* t-Hf₀.₅Zr₀.₅O₂ (101) slab in vacuum (P42/nmc, 3 cation layers), indices based on a 3.6 × 3.6 × 5.2 Å unit cell, layered Hf/Zr ordering, 4 adsorbed H₂O per face, 45 Å² surface cell: r2SCAN+rVV10 (remark: not checked against measurements; it may have no barrier to the lower form; sensitive to the arrangement of H; only metastable) interlayer separation Δz between cation planes 1 and 2 (plane 1 on the higher-vacuum-level side) 2.994 Å, interlayer separation Δz between cation planes 2 and 3 (plane 1 on the higher-vacuum-level side) 2.998 Å
* unsupported 8-cation-layer ZrO₂ (1̄01) slab cleaved from the monoclinic P21/c phase, 2 H₂O adsorbed on each surface per 35 Å² cell: r2SCAN+rVV10 (remark: not checked against measurements) mean interplanar spacing of cation planes 1 and 2 over both film surfaces, indexed from each surface inwards 1.901 Å, mean interplanar spacing of cation planes 2 and 3 over both film surfaces, indexed from each surface inwards 2.021 Å, mean interplanar spacing of cation planes 3 and 4 over both film surfaces, indexed from each surface inwards 1.986 Å, mean interplanar spacing of cation planes 4 and 5 over both film surfaces, indexed from each surface inwards 1.982 Å
* a free-standing (011) film of 4 cation layers cut from polar orthorhombic (Pca21) HfO2, polar axis c, bare: r2SCAN+rVV10 (remark: not checked against measurements; it may have no barrier to the lower form; only metastable) cation sublattice layer spacing L1–L2 (L1 at the positive face of the polarization P) 1.639 Å, cation sublattice layer spacing L2–L3 (L1 at the positive face of the polarization P) 1.939 Å, cation sublattice layer spacing L3–L4 (L1 at the positive face of the polarization P) 1.507 Å